Computed values

Si0.86Ca0.08B0.06O1.046N0.563 glass; r2SCAN+rVV10 (remark: a learned potential made the glass); harmonic specific heat at 500 K: 0.963 J/g·K; harmonic specific heat at 600 K: 1.03 J/g·K
Ge27Ga14Si13Te46 glass; r2SCAN+rVV10 (remark: a learned potential made the glass); harmonic specific heat at 100 K: 0.188 J/g·K; harmonic specific heat at 150 K: 0.223 J/g·K; harmonic specific heat at 200 K: 0.241 J/g·K; harmonic specific heat at 250 K: 0.251 J/g·K; harmonic specific heat at room temperature: 0.257 J/g·K; harmonic specific heat at 400 K: 0.263 J/g·K
Fe79B12Si9 glass; r2SCAN (remark: a learned potential made the glass); harmonic specific heat at 100 K: 0.236 J/g·K; harmonic specific heat at 150 K: 0.338 J/g·K; harmonic specific heat at 200 K: 0.397 J/g·K; harmonic specific heat at 250 K: 0.433 J/g·K; harmonic specific heat at room temperature: 0.455 J/g·K; harmonic specific heat at 400 K: 0.481 J/g·K
amorphous Ge23Se47Te30; r2SCAN+rVV10 (remark: a learned potential made the glass); harmonic specific heat at 500 K: 0.266 J/g·K; harmonic specific heat at 600 K: 0.268 J/g·K
amorphous Si80Ca20 oxynitride with 52% N; r2SCAN+rVV10 (remark: a learned potential made the glass); harmonic specific heat at 100 K: 0.224 J/g·K; harmonic specific heat at 150 K: 0.374 J/g·K; harmonic specific heat at 200 K: 0.503 J/g·K; harmonic specific heat at 250 K: 0.613 J/g·K; harmonic specific heat at room temperature: 0.705 J/g·K; harmonic specific heat at 400 K: 0.840 J/g·K
amorphous Zn63Ga22Si15 oxide; r2SCAN+rVV10 (remark: a learned potential made the glass); harmonic specific heat at 100 K: 0.238 J/g·K; harmonic specific heat at 150 K: 0.339 J/g·K; harmonic specific heat at 200 K: 0.417 J/g·K; harmonic specific heat at 250 K: 0.476 J/g·K; harmonic specific heat at room temperature: 0.521 J/g·K; harmonic specific heat at 400 K: 0.580 J/g·K
Sb46Te54 glass; r2SCAN+rVV10 (remark: a learned potential made the glass); harmonic specific heat at 100 K: 0.170 J/g·K; harmonic specific heat at 150 K: 0.185 J/g·K; harmonic specific heat at 200 K: 0.191 J/g·K; harmonic specific heat at 250 K: 0.194 J/g·K; harmonic specific heat at room temperature: 0.196 J/g·K; harmonic specific heat at 400 K: 0.197 J/g·K
C66B34 glass (mass density 2.006 g cm⁻³); r2SCAN+rVV10 (remark: a learned potential made the glass); harmonic specific heat at 500 K: 1.44 J/g·K; harmonic specific heat at 600 K: 1.60 J/g·K
amorphous W40Pb22Te38 oxide; r2SCAN+rVV10 (remark: a learned potential made the glass); harmonic specific heat at 500 K: 0.348 J/g·K; harmonic specific heat at 600 K: 0.360 J/g·K
25Na2O–75SiO2 glass (mol%); r2SCAN+rVV10 (remark: a learned potential made the glass); harmonic specific heat at 500 K: 1.02 J/g·K; harmonic specific heat at 600 K: 1.07 J/g·K
68.4HfO2-15.1Nb2O5-9.2Al2O3-7.2La2O3 glass (mol%); r2SCAN+rVV10 (remark: a learned potential made the glass); harmonic specific heat at 100 K: 0.140 J/g·K; harmonic specific heat at 150 K: 0.209 J/g·K; harmonic specific heat at 200 K: 0.264 J/g·K; harmonic specific heat at 250 K: 0.306 J/g·K; harmonic specific heat at room temperature: 0.337 J/g·K; harmonic specific heat at 400 K: 0.377 J/g·K
Zr0.45Sr0.33Al0.17La0.05O0.813N0.498 glass; r2SCAN+rVV10 (remark: a learned potential made the glass); harmonic specific heat at 500 K: 0.511 J/g·K; harmonic specific heat at 600 K: 0.527 J/g·K
Fe78P12Ta10 glass; r2SCAN (remark: a learned potential made the glass); harmonic specific heat at 500 K: 0.369 J/g·K; harmonic specific heat at 600 K: 0.373 J/g·K
75SiO2-16.9Al2O3-8.1B2O3 glass (mol%); r2SCAN+rVV10 (remark: a learned potential made the glass); harmonic specific heat at 500 K: 1.00 J/g·K; harmonic specific heat at 600 K: 1.07 J/g·K
58.6HfO2-14.9Al2O3-26.4TiO2 glass (mol%); r2SCAN+rVV10 (remark: a learned potential made the glass); harmonic specific heat at 100 K: 0.140 J/g·K; harmonic specific heat at 150 K: 0.218 J/g·K; harmonic specific heat at 200 K: 0.283 J/g·K; harmonic specific heat at 250 K: 0.333 J/g·K; harmonic specific heat at room temperature: 0.370 J/g·K; harmonic specific heat at 400 K: 0.420 J/g·K
41.8In2O3-42.6HfO2-15.6SnO2 glass (mol%); r2SCAN+rVV10 (remark: a learned potential made the glass); harmonic specific heat at 100 K: 0.146 J/g·K; harmonic specific heat at 150 K: 0.211 J/g·K; harmonic specific heat at 200 K: 0.262 J/g·K; harmonic specific heat at 250 K: 0.299 J/g·K; harmonic specific heat at room temperature: 0.326 J/g·K; harmonic specific heat at 400 K: 0.359 J/g·K
62.3ZnO-19.8In2O3-18SiO2 glass (mol%); r2SCAN+rVV10 (remark: a learned potential made the glass); harmonic specific heat at 500 K: 0.529 J/g·K; harmonic specific heat at 600 K: 0.547 J/g·K